Calculations on Ag2ICl [P3m1] with r2SCAN+rVV10 yield a calculated band gap Eg of 1.3 eV.

Calculations on LuY3C4Cl4 [Cm] with r2SCAN+rVV10 yield a mean in-plane plasma energy ħω_p of 4.87 eV.

Calculations on TlCu3Se2 [C2/m] with DFT (r2SCAN) yield a magnetic moment of 0.0 μB/atom.

With DFT (r2SCAN), we obtain for LiBiF4 [I41/a] a density ρ of 6.23 g/cm^3, a decomposition energy (negative if stable) of -1 meV/atom and a crystal binding energy relative to isolated atoms of 4.03 eV/atom.

With optB86b-vdW, we obtain for AgCuI2 [Pccm] a magnetic moment of 0.0 μB/atom.

With r2SCAN+rVV10, we obtain for CaY2Te2Se [Immm] a transparency bandwidth above the lowest plasmon energy of 0.00 eV, a width of the spectral range with hyperbolic behavior of 0.19 eV, a C*ab of 14, a lightness index L* of 49, an a* of 10 and a CIELAB b* of 9.

With r2SCAN+rVV10, we obtain for Rb2KNaO2 [Ibam] a density ρ of 3.72 g/cm^3, a decomposition energy (negative if stable) of 18 meV/atom and a crystal binding energy relative to isolated atoms of 2.77 eV/atom.

Calculations on Zr3Re3SiP2 [P-62m] with DFT (PBEsol) yield a magnetic moment of 0.0 μB/atom.